We ran DFT-r2SCAN on hexagonal Al<sub>4</sub>SiC<sub>4</sub> (remark: without LO-TO splitting) and found that its maximum zone-center phonon frequency (no LO-TO splitting) is 913 cm-1.

We ran DFT-r2SCAN on Ba2EuTaO6 (R-3) (remark: without LO-TO splitting) and found that its maximum zone-center phonon frequency (no LO-TO splitting) is 794 cm-1.

When trirutile CoSb<sub>2</sub>O<sub>6</sub> is calculated with r2SCAN+U (remark: without LO-TO splitting), the maximum zone-center phonon frequency (no LO-TO splitting) is 793 cm-1.

We ran r2SCAN+U on CrSrBaO<sub>4</sub> (P2<sub>1</sub>/m) (remark: has imaginary modes; without LO-TO splitting) and found that its maximum zone-center phonon frequency (no LO-TO splitting) is 762 cm-1.